DFT results

amorphous indium gallium zinc oxide with an atomic ratio of In:Ga:Zn = 1:1:2, Ga atom (bonded to 4 O at 1.80 to 1.89 Å), sample 5, generated by quenching, no defect introduced; LAK on r2SCAN geometries (remark: such values missed their lab check; a learned potential made the glass; the sign means little, as η is near 1); quadrupole coupling C_Q of ⁷¹Ga: -14.9 MHz
adsorbed H atom on Ir(111) in the presence of preadsorbed ethylcyclopentadienyl (2.5 nm⁻²), simulation cell of 1.61 nm² in the surface plane; r2SCAN+rVV10//rev-vdW-DF2 (remark: the same calculation in rev-vdW-DF2 missed its lab check on clean surfaces); formation energy (against H2(g)): -0.56 eV